At the optB88-vdW level, Ge3 La4 (I-43d, no. 220) (remark: doubtful) shows a density of states within about 0.4 eV of the Fermi level of 0.561 states/eV per atom.
According to PET-OMAD-S (machine-learned potential), Ca substituting for Mg (next to 3 Ag, 4 Au, 6 Mg and 1 Rh) in Mg4RhAu2Ag (R-3m) (1 in 16) has a substitution energy of 0.31 eV.
According to PBEsol, a neutral Mo antisite on the Nb site in Mo5 Nb1 (C2/m, no. 12) (Nb-rich limit, 36-atom supercell) (remark: doubtful) has a defect formation energy of 0.30 eV.
At the r²SCAN+D3(BJ) level, Bi substituting for Se (site 3 of 4) in In8Te3Se4S (P3m1) (1 in 12) shows a lattice constant a of 4.151 Å, a lattice constant c of 34.08 Å, a mean distance from the doped site to its 3 nearest neighbours of 2.841 Å and a change in volume per atom of 0.730 %.
According to HSE03, Al replacing Ga (site 1 of 3) in Au1 Ga4 Pd3 Sr2 (P-4m2, no. 115) (1-in-16 replacement) has a density of states within about 0.4 eV of the Fermi level of 0.447 states/eV per atom.
At the r2SCAN level, a neutral C vacancy (site 3 of 3) in C4 O3 Ti8 (C2/m, no. 12) (30-atom simulation cell) shows a mean outward shift of the defect site's first shell of neighbours of 0.070 Å and a largest shift of a host atom of 0.109 Å.
At the N12-SX level, ZnCd3Te4 (P-43m) shows a calculated band gap of 1.64 eV.
According to r2SCAN, a neutral B vacancy (site 5 of 5) in B5 Ga2 P6 Sb1 (R3m, no. 160) (42-atom simulation cell) (remark: doubtful: a label or description may not fit the structure that was computed) has a mean outward shift of the defect site's first shell of neighbours of -0.321 Å.
At the HSE06 level, Co1 Ge4 Pt1 (R-3m, no. 166) shows a calculated band gap of 0.00 eV.
At the r2SCAN level, a neutral Rh vacancy (site 2 of 3) in La2 Rh4 Sb3 Y1 (P-4m2, no. 115) (30-atom simulation cell) shows a density of states within about 0.4 eV of the Fermi level of 0.654 states/eV per atom.
At the SevenNet-0 (machine-learned potential) level, the (100) surface of ScFeC2 (P4/nmm) (5.0 Å film) shows a surface energy of 1.87 J/m².
At the MS-B86bl level, H1 Nb1 Po2 (R3m, no. 160) shows a hole mass (harmonic mean over directions) of 0.324 m_e.
According to r²SCAN+SOC, Au2Ag (I4/mmm) has a density of states within about 0.4 eV of the Fermi level of 0.268 states/eV per atom.
At the PBEsol level, Rh replacing Co (next to 6 Co, 3 Cu and 3 Ni) in Co4 Cu1 Ni1 (R3, no. 146) (1-in-16 replacement) shows a substitution energy of 0.11 eV.
According to HSE06, a (110)-oriented Co4 Cu1 Ga5 surface (P4/mmm, no. 123) (thickness t = 8.0 Å) (remark: doubtful: it includes the strain energy of another functional's geometry) has a surface energy of 0.78 J/m².
According to GW (G0W0 from PBEsol), Ag2 O4 Si1 Zn1 (Pc, no. 7) has a calculated widest gap near the Fermi level of 1.856 eV and a calculated gap between filled and empty levels of 1.856 eV.
According to PBEsol, Fe2 Ni6 Pt1 (C2/m, no. 12) has an energy of formation of -0.08 eV per atom.
At the HSE06 level, a (11-20)-oriented C4 Mo1 Ti2 W1 surface (R3m, no. 160) (thickness t = 7.6 Å) shows a work function of 3.90 eV.
At the r2SCAN level, Re substituting for Hf (10-fold site) in Hf3Te2 (I4/mmm) (1 in 15) (remark: doubtful: it includes the strain energy of another functional's geometry) shows a substitution energy of 0.57 eV.
According to BEEF-vdW, Ge3 Pd2 Sc2 (P21/m, no. 11) has a density of states within about 0.4 eV of the Fermi level of 0.476 states/eV per atom.
At the HSE06+BSE level, an atomically thin sheet of silicon carbide (R3m, no. 160) (1L) shows a binding energy of the lowest direct exciton of 1.178 eV and an energy of the lowest bright exciton of 2.194 eV.
At the HSE06 level, a (010)-oriented Cd1 Pb3 Se1 Te3 surface (Cm, no. 8) (thickness t = 11.0 Å) shows a calculated smallest direct gap of 1.184 eV.
At the PBEsol level, In2AgAuAs4 (P-1) shows a mean distance from Ag to its 6 nearest neighbours of 2.738 Å.
According to PBEsol, Mo1 O6 Sn2 (P42/mnm, no. 136) has a net moment of 0.12 μB per atom.
According to r2SCAN, Ag1 Sn1 Y2 (P4/mmm, no. 123) has an energy of formation of -0.57 eV per atom.
According to HSE06+D3(BJ), an atomically thin sheet of Ni1 Ta1 Te2 (Pmna, no. 53) (1L) has a density of states within about 0.2 eV of the Fermi level of 0.393 states/eV per atom.
According to r2SCAN, V substituting for Hf in Al4Hf2NbC6 (R-3m) (1 in 8) (remark: doubtful) has a substitution energy of 2.21 eV.
At the r2SCAN level, N replacing O in Cl1 Lu1 O4 Sb2 (P4/mmm, no. 123) (1-in-16 replacement) (remark: doubtful: the moment doesn't fit the electron count, so bands are partly filled on this k-mesh) shows a net spin moment of the cell of 0.691 μB and a largest spin moment on one atom of 0.152 μB.
At the SevenNet-0 (machine-learned potential) level, Ga2 Nb1 O10 Sr2 Ta1 (P-1, no. 2) shows a shear modulus (Hill average) of 49.51 GPa, a Young's modulus (Hill average) of 128.0 GPa, a highest zone-centre vibration of the computed cell of 838.6 cm⁻¹, an energy of mixing from SrGaTaO5 and SrGaNbO5 in the C2/c structure of 0.184 meV/atom, a Poisson's ratio (Hill average) of 0.293 and a longitudinal speed of sound in a polycrystal of 5.552 km/s.
At the r²SCAN+D4 level, a (100)-oriented silver indium sulfide surface (Pmn21, no. 31) (thickness t = 8.2 Å) shows a calculated smallest direct gap of 1.558 eV. Measurements on bulk AgInS2 (chalcopyrite, I-42d) find a band gap of 1.9 eV (direct, at unspecified low temperature, electroreflectance).
According to r2SCAN, Sc replacing Y in F1 Na1 O4 P1 Y1 (C2/m, no. 12) (1-in-4 replacement) has a lattice constant a of 8.835 Å, a lattice constant b of 6.870 Å, a lattice constant c of 6.430 Å, a mean distance from the doped site to its 8 nearest neighbours of 2.245 Å and a change in volume per atom of -2.625 %.
At the PBEsol level, La1 Pt2 Si1 Zn1 (P4/nmm, no. 129) shows a volume of 18.4 Å³ per atom.